crystal; symmetry; case; method; remark; result
Sc7P3; P63mc; (11-22) surface; r2SCAN; -; surface formation energy 1.40 J m-2
Ca5In2Sb6; Pbam; temperature: 600, carriers: electrons, doping: 19; phonons at Γ and the response to a field (r2SCAN+rVV10); -; "zero-frequency dielectric constant ε(0) given to AMSET 19.6; polar phonon effective energy ħω_eff 22 meV"
orthorhombic WO(PO4); Pna2_1; -; r2SCAN+U; -; net spin moment 0.14 μ_B/atom
trigonal In7Ge2; P-31m; -; r2SCAN; -; cell volume per atom 24.8 Å3/atom
cubic CuSc5S8; F-43m; bands: hse06, direction: fastest, kelvin: 300, field: 100, length: 50, mass: 1.11; ensemble Monte Carlo (on r2SCAN's valleys corrected by HSE06, with an input set by hand); with an input chosen by hand; electron drift mobility in the field direction from Monte Carlo simulation 25 cm² V⁻¹ s⁻¹
trechmannite (AgAsS2); -; -; a photodiode's simulation (drift-diffusion, with HSE06's gap and AMSET on r2SCAN's bands); -; "bandwidth-efficiency product (BEP) 0.00 GHz; quantum efficiency η at λ = 670 nm 0.00 %"
GeSiTe3; P-1; -; r2SCAN; -; B_0 8 GPa
monoclinic La2NiTiO6; P2_1/c; -; r2SCAN+U; -; net spin moment 0.00 μ_B/atom